Simulation summary

Sn3SeS2 in P21, monoclinic by hybrid DFT (HSE06) -> calculated min. direct gap 1.56 eV, volumetric mass density 5.14 g cm⁻³
NaLiS in P63/mmc, hexagonal by r2SCAN+rVV10 -> calculated min. direct gap 3.88 eV
Sr2(CO3)(SeO3) in Pm, monoclinic by hybrid DFT (HSE06) -> calculated min. direct gap 6.05 eV
TlPt2Se3 in R-3m, rhombohedral by hybrid DFT (HSE06) -> calculated min. direct gap 1.49 eV
CsInCl4 in Pnma by hybrid DFT (HSE06) -> calculated min. direct gap 5.24 eV
Na2HgSiTe4 in I-42m, tetragonal by hybrid DFT (HSE06) -> calculated min. direct gap 1.42 eV, volumetric mass density 4.58 g cm⁻³
BaCuSbSe3 in Ama2, orthorhombic by DFT (r2SCAN) -> calculated min. direct gap 1.01 eV
Li2CdSiO4 in I-42m, tetragonal by DFT (r2SCAN) -> calculated min. direct gap 3.96 eV
chalcopyrite BeSiAs2 by DFT (r2SCAN) -> calculated min. direct gap 1.34 eV
ordered Cd0.5Zn0.5Te in I-42d, tetragonal by hybrid DFT (HSE06) -> calculated min. direct gap 1.88 eV
KBi3O4Cl2 in Amm2, orthorhombic by hybrid DFT (HSE06) -> calculated min. direct gap 3.73 eV, volumetric mass density 6.69 g cm⁻³, decomposition energy (negative if stable) 11 meV per atom
SrGa2O4 in P21, monoclinic by DFT (r2SCAN) -> calculated min. direct gap 3.72 eV